According to DFT-r2SCAN, Ag2HgSiSeS3 in Cm, monoclinic has an Ag root mean square displacement (1D RMSD) at 0 K of 0.060 Å, a Hg root mean square displacement (1D RMSD) at 0 K of 0.049 Å, a Si root mean square displacement (1D RMSD) at 0 K of 0.050 Å, a Se root mean square displacement (1D RMSD) at 0 K of 0.047 Å and a S root mean square displacement (1D RMSD) at 0 K of 0.055 Å.
At the DFT-r2SCAN level, 24R-SiC in R3m (remark: signs depend on the cell's orientation) shows a Pockels coefficient r33 of -0.39 pm/V.
At the r²SCAN+rVV10 level, recoil-free γ-ray resonance absorption by gold-197 in gold gallium selenide (AuGaSe2) in Cc, monoclinic shows a ΔEQ(Au) of -4.36 mm/s, an electric field gradient Vzz at Au of -40.9 ×10²¹ V/m² and an Au quadrupolar asymmetry parameter ηQ of 0.19.
At the DFT-r2SCAN level, the 193Ir Mössbauer spectrum of FeIr2Al4 in R-3m shows a ΔEQ(Ir) of 0.68 mm/s, an electric field gradient Vzz at Ir of 4.39 ×10²¹ V/m² and an Ir quadrupolar asymmetry parameter ηQ of 0.00.